Ag2BeSiTe4 (I-42m, No. 121), temperature: 900, bands: hse06, carriers: holes, doping: 19
functional: r2SCAN's bands fitted to HSE06's (with spin-orbit coupling)
band-gap energy of the bands employed, from HSE06 with spin-orbit coupling (SOC): 0.66 eV

wurtzite CdTe (P63mc)
functional: r2SCAN's bands fitted to HSE06's (with spin-orbit coupling)
band-gap energy of the bands employed, from HSE06 with spin-orbit coupling (SOC): 1.32 eV

10H-carborundum (P3m1, No. 156)
functional: r2SCAN's bands fitted to HSE06's (with spin-orbit coupling)
band-gap energy of the bands employed, from HSE06 with spin-orbit coupling (SOC): 2.90 eV

BaP4Te2 (Pnma, No. 62)
functional: r2SCAN's bands fitted to HSE06's (with spin-orbit coupling)
band-gap energy of the bands employed, from HSE06 with spin-orbit coupling (SOC): 1.64 eV

Li2CuSb (F-43m)
functional: r2SCAN's bands fitted to HSE06's (with spin-orbit coupling)
band-gap energy of the bands employed, from HSE06 with spin-orbit coupling (SOC): 0.75 eV

ZnGa2GeN4 (I-42m, No. 121)
functional: r2SCAN's bands fitted to HSE06's (with spin-orbit coupling)
band-gap energy of the bands employed, from HSE06 with spin-orbit coupling (SOC): 2.99 eV

CuAu-ordered CuInS2 (P-4m2)
functional: r2SCAN's bands fitted to HSE06's (with spin-orbit coupling)
band-gap energy of the bands employed, from HSE06 with spin-orbit coupling (SOC): 1.19 eV

ordered AuIn0.5Ga0.5O2 (P-3m1, No. 164)
functional: r2SCAN's bands fitted to HSE06's (with spin-orbit coupling)
band-gap energy of the bands employed, from HSE06 with spin-orbit coupling (SOC): 0.81 eV